bare Ru(0001) as against amorphous SiO₂ with 4.1 × 10¹⁴ OH/cm², initial uptake of bis(diethylamino)silane after the inhibitor aniline (100 Pa; a layer with a one-molecule gap in each cell wherever it stays), precursor supplied at 10 Pa / transition-state theory on rev-vdW-DF2//r²SCAN+rVV10 (no better than guessing on published processes) (remark: this method missed its lab check on sticking probabilities; first steps on ideal surfaces, not a film's selectivity; one patch of a glass that a learned potential made; the reference surface relaxed to a lower form; the slab has a lower form; this approach missed its lab check on selectivity; uptake on Ru(0001) is rough) / log10 of the uptake rate ratio of Ru(0001) to SiO₂ at 150 °C: 0.4 / log10 of the uptake rate ratio of Ru(0001) to SiO₂ at 250 °C: 1.7 / log10 of the uptake rate ratio of Ru(0001) to SiO₂ at 350 °C: 2.7